Simulation summary

compound	space group	functional	c44 [GPa]	Poisson's ratio from the Hill-averaged bulk and shear moduli	longitudinal wave velocity of the polycrystalline aggregate [km s⁻¹]	transverse elastic wave velocity in the polycrystal [km s⁻¹]	ΘD (elastic) [K]
CoCu	P4/nmm, no. 129	PET-OMat-S (machine-learned potential)	101.9	0.315	5.315	2.761	409.5